When the initial uptake of HfCl4 with no inhibitor on clean (110) surface of tungsten in comparison with amorphous SiO<sub>2</sub> bearing 4.1 OH per square nanometer (precursor partial pressure 10 Pa) is calculated with transition-state theory on r²SCAN+rVV10 (no better than guessing on published processes) (remark: this method missed its lab check on sticking probabilities; first steps on ideal surfaces, not a film's selectivity; one patch of a glass that a learned potential made; the slab has a lower form; this approach missed its lab check on selectivity; uptake on W(110) may be too high), the log10[uptake rate on W(110) / uptake rate on SiO<sub>2</sub>] at 150 °C is 0.0, the log10[uptake rate on W(110) / uptake rate on SiO<sub>2</sub>] at 250 °C is 0.0 and the log10[uptake rate on W(110) / uptake rate on SiO<sub>2</sub>] at 350 °C is 0.0.